DFT results

1. Na2AlGaS4 (space group I-4): hybrid DFT (HSE06) calculated band gap 4.32 eV
2. BaLaSi2 (space group No. 63): DFT (PBEsol) resistivity at 300 K 58.0 μΩ cm
3. Sn2Pb3Se2Te3 (space group No. 160): SevenNet-l3i5 (machine-learned potential) (remark: without LO-TO splitting) highest zone-center phonon frequency 141 cm⁻¹
4. Nb3RuCN2 (space group No. 71): DFT (r2SCAN) volume 11.7 Å³ per atom
5. SrGeNb2O8 (space group C2/m), -3% biaxial strain in the (001) plane, other dimensions held: LAK calculated smallest direct gap 4.869 eV
6. RbK2NbO4 (space group I-42m): DFT (PBEsol) lowest optical phonon at the zone centre (negative if imaginary) 63.12 cm⁻¹, mean electronic relative permittivity 2.622, long-wavelength refractive index (mean over directions) 1.619, birefringence (extraordinary less ordinary index) -0.021
7. As2S3 (space group Pmn21), on the lattice of P2S3: PET-MAD-S 1.6+D3(BJ) (machine-learned potential) lowest optical phonon at the zone centre (negative if imaginary) 22.48 cm⁻¹
8. Hf2N2Se (space group Immm): WC (remark: doubtful) mean electron effective mass 0.41 electron masses